Calculated properties

binary-encounter-Bethe (BEB) theory on Hartree-Fock orbitals with an ωB97M-V threshold predicts that gaseous NFCl2 (name: dichlorofluoroamine) (remark: not checked against measurements) has a peak total electron-impact ionization cross section of 8.25 Å² and an electron energy at the peak of the ionization cross section of 86 eV.

binary-encounter-Bethe (BEB) theory on Hartree-Fock orbitals with an ωB97M-V threshold gives gaseous InF(OH) (name: fluoro(hydroxo)indium) (remark: not checked against measurements) a peak total electron-impact ionization cross section of 6.47 Å² and an electron energy at the peak of the ionization cross section of 102 eV.

binary-encounter-Bethe (BEB) theory on Hartree-Fock orbitals with an ωB97M-V threshold predicts that gaseous SbCl2(NMe2) (name: dichloro(dimethylamido)antimony) (remark: not checked against measurements) has a peak total electron-impact ionization cross section of 17.7 Å² and an electron energy at the peak of the ionization cross section of 70 eV.

binary-encounter-Bethe (BEB) theory on Hartree-Fock orbitals with an ωB97M-V threshold gives gaseous Zr(OMe)4(NH3) (name: amminetetramethoxozirconium) (remark: not checked against measurements; Hartree-Fock's electronic state may differ from DFT's) a peak total electron-impact ionization cross section of 25.1 Å² and an electron energy at the peak of the ionization cross section of 84 eV.

binary-encounter-Bethe (BEB) theory on Hartree-Fock orbitals with an ωB97M-V threshold gives gaseous Hf(CH2tBu)Cl3 (name: trichloro(neopentyl)hafnium) (remark: not checked against measurements; Hartree-Fock's electronic state may differ from DFT's) a peak total electron-impact ionization cross section of 25.2 Å² and an electron energy at the peak of the ionization cross section of 74 eV.

binary-encounter-Bethe (BEB) theory on Hartree-Fock orbitals with an ωB97M-V threshold predicts that gaseous VOBr3 (name: tribromooxovanadium) (remark: not checked against measurements; Hartree-Fock's electronic state may differ from DFT's) has a peak total electron-impact ionization cross section of 14.7 Å² and an electron energy at the peak of the ionization cross section of 71 eV.

binary-encounter-Bethe (BEB) theory on Hartree-Fock orbitals with an ωB97M-V threshold gives gaseous Si(NMe2)4 (name: tetrakis(dimethylamino)silane) (remark: not checked against measurements) a peak total electron-impact ionization cross section of 33.5 Å² and an electron energy at the peak of the ionization cross section of 76 eV.

binary-encounter-Bethe (BEB) theory on Hartree-Fock orbitals with an ωB97M-V threshold predicts that gaseous TeMe(SiH3) (name: methyl(silyl)tellurium) (remark: not checked against measurements) has a peak total electron-impact ionization cross section of 12.8 Å² and an electron energy at the peak of the ionization cross section of 58 eV.

binary-encounter-Bethe (BEB) theory on Hartree-Fock orbitals with an ωB97M-V threshold predicts that gaseous ZnCl(OAc) (name: (acetato)chlorozinc) (remark: not checked against measurements) has a peak total electron-impact ionization cross section of 12.2 Å² and an electron energy at the peak of the ionization cross section of 87 eV.

binary-encounter-Bethe (BEB) theory on Hartree-Fock orbitals with an ωB97M-V threshold gives gaseous GeH(GeH3) (name: (germyl)hydridogermanium) (remark: not checked against measurements) a peak total electron-impact ionization cross section of 9.45 Å² and an electron energy at the peak of the ionization cross section of 52 eV.

binary-encounter-Bethe (BEB) theory on Hartree-Fock orbitals with an ωB97M-V threshold gives gaseous ClF5 (name: chlorine pentafluoride) (remark: not checked against measurements) a peak total electron-impact ionization cross section of 7.20 Å² and an electron energy at the peak of the ionization cross section of 126 eV.

binary-encounter-Bethe (BEB) theory on Hartree-Fock orbitals with an ωB97M-V threshold gives gaseous GaH2(OEt) (name: ethoxodihydridogallium) (remark: not checked against measurements) a peak total electron-impact ionization cross section of 10.8 Å² and an electron energy at the peak of the ionization cross section of 80 eV.

binary-encounter-Bethe (BEB) theory on Hartree-Fock orbitals with an ωB97M-V threshold gives gaseous Sn(acac)2 (name: bis(acetylacetonato)tin) (remark: not checked against measurements) a peak total electron-impact ionization cross section of 30.7 Å² and an electron energy at the peak of the ionization cross section of 80 eV.

binary-encounter-Bethe (BEB) theory on Hartree-Fock orbitals with an ωB97M-V threshold gives gaseous Zn(tBu) (name: (tert-butyl)zinc) (remark: not checked against measurements) a peak total electron-impact ionization cross section of 14.2 Å² and an electron energy at the peak of the ionization cross section of 72 eV.

binary-encounter-Bethe (BEB) theory on Hartree-Fock orbitals with an ωB97M-V threshold predicts that gaseous CrOBr3 (name: tribromooxochromium) (remark: not checked against measurements; its ionization threshold is unsure; Hartree-Fock's electronic state may differ from DFT's) has a peak total electron-impact ionization cross section of 14.7 Å² and an electron energy at the peak of the ionization cross section of 71 eV.

binary-encounter-Bethe (BEB) theory on Hartree-Fock orbitals with an ωB97M-V threshold predicts that gaseous MoO2(acac) (name: (acetylacetonato)dioxomolybdenum) (remark: not checked against measurements; Hartree-Fock's electronic state may differ from DFT's) has a peak total electron-impact ionization cross section of 19.1 Å² and an electron energy at the peak of the ionization cross section of 90 eV.

binary-encounter-Bethe (BEB) theory on Hartree-Fock orbitals with an ωB97M-V threshold predicts that gaseous AlBr3(NHMe2) (name: tribromo(dimethylamine)aluminium) (remark: not checked against measurements) has a peak total electron-impact ionization cross section of 21.7 Å² and an electron energy at the peak of the ionization cross section of 66 eV.

binary-encounter-Bethe (BEB) theory on Hartree-Fock orbitals with an ωB97M-V threshold gives gaseous BeS (name: beryllium monosulfide) (remark: not checked against measurements) a peak total electron-impact ionization cross section of 7.32 Å² and an electron energy at the peak of the ionization cross section of 50 eV.

binary-encounter-Bethe (BEB) theory on Hartree-Fock orbitals with an ωB97M-V threshold predicts that gaseous Pt(allyl)2 (name: bis(allyl)platinum) (remark: not checked against measurements; Hartree-Fock's electronic state may differ from DFT's) has a peak total electron-impact ionization cross section of 20.9 Å² and an electron energy at the peak of the ionization cross section of 74 eV.

binary-encounter-Bethe (BEB) theory on Hartree-Fock orbitals with an ωB97M-V threshold predicts that gaseous CF3CH2 (name: 2,2,2-trifluoroethyl radical) has a peak total electron-impact ionization cross section of 6.44 Å².

binary-encounter-Bethe (BEB) theory on Hartree-Fock orbitals with an ωB97M-V threshold predicts that gaseous NiI2 (name: nickel diiodide) (remark: not checked against measurements; Hartree-Fock's electronic state may differ from DFT's) has a peak total electron-impact ionization cross section of 13.0 Å² and an electron energy at the peak of the ionization cross section of 56 eV.

binary-encounter-Bethe (BEB) theory on Hartree-Fock orbitals with an ωB97M-V threshold gives gaseous Sr(OH)2 (name: dihydroxostrontium) (remark: not checked against measurements) a peak total electron-impact ionization cross section of 7.81 Å² and an electron energy at the peak of the ionization cross section of 75 eV.

binary-encounter-Bethe (BEB) theory on Hartree-Fock orbitals with an ωB97M-V threshold gives gaseous SiCl2(NEtMe) (name: dichloro(ethylmethylamido)silicon) (remark: not checked against measurements) a peak total electron-impact ionization cross section of 18.8 Å² and an electron energy at the peak of the ionization cross section of 73 eV.

binary-encounter-Bethe (BEB) theory on Hartree-Fock orbitals with an ωB97M-V threshold predicts that gaseous MoCp2Br2 (name: dibromobis(cyclopentadienyl)molybdenum) (remark: not checked against measurements; Hartree-Fock's electronic state may differ from DFT's) has a peak total electron-impact ionization cross section of 34.7 Å² and an electron energy at the peak of the ionization cross section of 68 eV.

binary-encounter-Bethe (BEB) theory on Hartree-Fock orbitals with an ωB97M-V threshold gives gaseous InMe2(tBu) (name: (tert-butyl)dimethylindium) (remark: not checked against measurements) a peak total electron-impact ionization cross section of 21.1 Å² and an electron energy at the peak of the ionization cross section of 74 eV.

binary-encounter-Bethe (BEB) theory on Hartree-Fock orbitals with an ωB97M-V threshold predicts that gaseous C2H6 (name: ethane) has a peak total electron-impact ionization cross section of 6.13 Å².

binary-encounter-Bethe (BEB) theory on Hartree-Fock orbitals with an ωB97M-V threshold gives gaseous InH2(NHtBu) (name: (tert-butylamido)dihydridoindium) (remark: not checked against measurements) a peak total electron-impact ionization cross section of 17.8 Å² and an electron energy at the peak of the ionization cross section of 76 eV.

binary-encounter-Bethe (BEB) theory on Hartree-Fock orbitals with an ωB97M-V threshold gives gaseous Hf(NMe2)2(OH)2 (name: bis(dimethylamido)dihydroxohafnium) (remark: not checked against measurements; Hartree-Fock's electronic state may differ from DFT's) a peak total electron-impact ionization cross section of 23.1 Å² and an electron energy at the peak of the ionization cross section of 80 eV.

binary-encounter-Bethe (BEB) theory on Hartree-Fock orbitals with an ωB97M-V threshold gives gaseous SnMe3(CH2SiMe3) (name: trimethyl(trimethylsilylmethyl)tin) (remark: not checked against measurements) a peak total electron-impact ionization cross section of 27.4 Å² and an electron energy at the peak of the ionization cross section of 70 eV.

binary-encounter-Bethe (BEB) theory on Hartree-Fock orbitals with an ωB97M-V threshold predicts that gaseous GeH(SiH3) (name: hydrido(silyl)germanium) (remark: not checked against measurements) has a peak total electron-impact ionization cross section of 9.21 Å² and an electron energy at the peak of the ionization cross section of 54 eV.

binary-encounter-Bethe (BEB) theory on Hartree-Fock orbitals with an ωB97M-V threshold predicts that gaseous Hf(NEtMe)3 (name: tris(ethylmethylamido)hafnium) (remark: not checked against measurements; Hartree-Fock's electronic state may differ from DFT's) has a peak total electron-impact ionization cross section of 35.7 Å² and an electron energy at the peak of the ionization cross section of 74 eV.

binary-encounter-Bethe (BEB) theory on Hartree-Fock orbitals with an ωB97M-V threshold predicts that gaseous GaMe(NH2)2 (name: diamido(methyl)gallium) (remark: not checked against measurements) has a peak total electron-impact ionization cross section of 11.0 Å² and an electron energy at the peak of the ionization cross section of 78 eV.